Simulation summary

Within PET-OMat-S (machine-learned potential), intermetallic Fe3PtNi2 (space group C2/m, no. 12) is found to have a lowest zone-center optical phonon frequency (negative if imaginary) of 124.1 cm^-1.
Within PBE, ScAlN2 (space group P4/mmm) (+2% biaxial strain in the (110) plane, other dimensions held) is found to have a lowest zone-center optical phonon frequency (negative if imaginary) of -107.2 cm^-1.
Within CHGNet 0.3.0 (machine-learned potential), intermetallic TiNi4Al (space group F-43m, no. 216) ((001)-plane biaxial strain: -0.8%) is found to have a V/N of 12.1 A^3/atom.
intermetallic TlAuBi2 (space group P4/mmm, no. 123) was studied in SCAN, where its calculated bandgap equals 0.00 eV.